* ferroelectric orthorhombic hafnium oxide, F_O defect, site 4a, local environment Hf: 3, O: 1, mean bond length at the site 2.21 Å: DD-RSH-CAM nearest-neighbour F–Hf distance, charge state +1 2.13 angstrom, distance of the F atom from the lattice site, charge +1 0.05 angstrom, nearest-neighbour F–Hf distance, charge state -1 2.19 angstrom, distance of the F atom from the lattice site, charge -1 0.08 angstrom
* HfZrO4 (Cmmm), interstitial F: DD-RSH-CAM nearest-neighbour F–Hf distance, charge state -1 2.14 angstrom